First-principles data

Si(110) with a SiO$_{2}$ interlayer beneath HfO$_{2}$, Si dangling bond (backed by three Si, a centre of the Pb family) near the interface, top interface SiO$_{2}$/Si(110), no. 1, 0.9 Å on the Si side by HSE06 hybrid DFT (remark: one site in one model) => net spin polarization N↑ − N↓ in charge state -1 0.00 μB, closest-neighbor bond length of the Si atom, to another Si, charge state -1 2.307 Å, IAO partial charge on Si (charge state -1) -0.36 e
interstitial vanadium inside the layer in free-standing monolayer 2H-WSe2 by HSE06 hybrid DFT (remark: the same atoms are lower as another defect; such sites, shapes and spins missed their lab check) => total spin magnetization for charge state +1 0.0 μB, distance from V to the nearest W atom, charge state q = +1 2.34 Å, q$_{Bader}$(V), charge state +1 1.01 e, total spin magnetization for charge state 0 1 μB, distance from V to the nearest W atom, charge state q = 0 2.35 Å, q$_{Bader}$(V), charge state 0 1.00 e
near-interfacial oxygen vacancy in the HfO$_{2}$/Si(001) system, in amorphous HfO$_{2}$, 2.7 Å from interface 1 (HfO$_{2}$ on the top Si(001) surface), site bonded to 3 Hf by HSE06 hybrid DFT (remark: one site in one model) => net spin polarization N↑ − N↓ in charge state +1 1 μB, d$_{min}$(Hf–Hf) across the vacancy, q = +1 3.64 Å, largest Hirshfeld atomic magnetic moment, on Hf, in charge state +1 0.37 μB
substitutional Ta on the Mo site with an adjacent H adatom in freestanding single-layer 2H-MoSe$_{2}$ by HSE06 hybrid DFT (remark: the same atoms are lower as another defect; such sites, shapes and spins missed their lab check) => total spin magnetization for charge state +1 1 μB, distance from Ta to the nearest Se atom, charge state q = +1 2.53 Å, q$_{Bader}$(Ta), charge state +1 1.67 e, distance from H to the nearest Se atom, charge state q = +1 1.68 Å, vertical distance of H above the outermost atomic plane, charge +1 0.16 Å, q$_{Bader}$(H), charge state +1 -0.05 e